Crystal & Space group & System & Method & Electron work function [eV] \\
\hline
Ni4CuSe8 (001) surface & F-43m & 4.9 Å thick film & DFT (LDA) & 5.41 \\
TiCu2Ga (110) surface & Fm-3m & 8.4 Å thick film & mBEEF & 4.75 \\
Zr3O2 & R-3c & (10-11) surface, 9.2 Å film & MS-PBEl & 2.74 \\
Ta2CN (11-20) surface & P-6m2 & 4.5 Å thick film & DFT-HSE06 & 4.10 \\
Zr3Ta2C5 & - & slab cut parallel to the (100) plane, thickness ≈ 14 Å, indexed as {211} in the underlying cubic cell, Mo substituted for the outermost Ta & DFT-PBEsol & 4.73 \\
CuInSn (101) surface & P4_2/mmc & 10.9 Å thick film & HSE12 & 4.23 \\
SrMgLaIn (110) surface & P4mm & 8.4 Å thick film & r2SCAN+SOC & 3.11 \\
MgGa & P-6m2 & (11-20) surface, 4.7 Å film & r2SCAN+SOC & 3.93 \\
CoPt2 & I4/mmm & (110) surface, 3.8 Å film & DFT-PBEsol & 5.54 \\
TaNb2Mo3 (010) surface & Cmmm & 9.2 Å thick film & DFT-r2SCAN & 4.61 \\
MgSc4AgZn2 (11-20) surface & R-3m & 9.6 Å thick film & DFT (LDA) & 3.22 \\
Sr3Ir2Ga4 (010) surface & C2/m & 4.5 Å thick film & DFT-PBEsol & 2.89 \\